non-crystalline Ni50Zr50, spin-degenerate, interatomic distances up to the covalent bond length sum rA + rB plus 0.45 Å / r2SCAN (remark: a learned potential made the glass) / mean Ni-Ni coordination number 2.97 / mean number of Zr neighbors around Ni 7.09 / mean number of Ni neighbors around Zr 7.09 / mean Zr-Zr coordination number 8.08